DFT-PBE gives Nb3NiZn (I4mm) a lattice constant a of 3.292 Å, a lattice constant c of 14.74 Å, a density of 8.373 g/cm³, a mean distance to the nearest neighbour of 2.720 Å, a shortest distance from Ni to its first shell of neighbours of 2.657 Å and a longest distance from Ni to its first shell of neighbours of 3.292 Å.

DFT-PBEsol predicts that tetragonal RbCaInP₂ (P4̄m2) (biaxially strained by +1.2% in the (001) plane) has a lattice constant a of 4.676 Å, a lattice constant c of 7.740 Å, a density of 2.966 g/cm³, a mean distance to the nearest neighbour of 2.867 Å, a shortest distance from P to its first shell of neighbours of 2.739 Å and a longest distance from P to its first shell of neighbours of 2.739 Å.

DFT-PBE predicts that TaV2Fe9 (P4/mmm) has a lattice constant a of 3.996 Å and a lattice constant c of 9.069 Å.

DFT-PBEsol predicts that hexagonal ordered W₀.₅Mo₀.₅N (P6₃/mmc) has a lattice constant a of 2.832 Å, a lattice constant c of 11.43 Å, a density of 12.88 g/cm³, a mean distance to the nearest neighbour of 2.160 Å, a shortest distance from W to its first shell of neighbours of 2.194 Å and a longest distance from W to its first shell of neighbours of 2.194 Å.

DFT (r2SCAN) gives hexagonal LaCu₂ (P6/mmm) a lattice constant a of 4.305 Å, a lattice constant c of 3.855 Å, a density of 7.139 g/cm³ and a mean distance to the nearest neighbour of 2.705 Å. Measurements on it find a = 4.346, c = 3.807 Å (AlB2 type, X-ray powder diffraction).

DFT-PBEsol gives rhombohedral ordered LiTa₀.₅Nb₀.₅O₃ (R3) (biaxially strained by +1.5% in the (112̄0) plane) a lattice constant a of 5.184 Å, a lattice constant c of 14.00 Å, a density of 5.939 g/cm³, a mean distance to the nearest neighbour of 1.931 Å, a shortest distance from Nb to its first shell of neighbours of 1.887 Å and a longest distance from Nb to its first shell of neighbours of 2.136 Å.

DFT (r2SCAN) gives Zr₂InC MAX phase a lattice constant a of 3.364 Å, a lattice constant c of 15.04 Å, a density of 6.970 g/cm³ and a mean distance to the nearest neighbour of 2.523 Å. In the lab, it shows a = 3.34, c = 14.91 Å (MAX phase) and a density of 7.1 g/cm³ (theoretical density from lattice parameters).

r2SCAN+D3(BJ) gives tetragonal HgBr (I4/mmm) a lattice constant a of 4.643 Å, a lattice constant c of 11.29 Å, a density of 7.652 g/cm³ and a mean distance to the nearest neighbour of 2.588 Å. When HgBr (I4/mmm) is measured, a = 4.659, c = 11.132 Å (tetragonal) and the density is 7.51 g/cm³.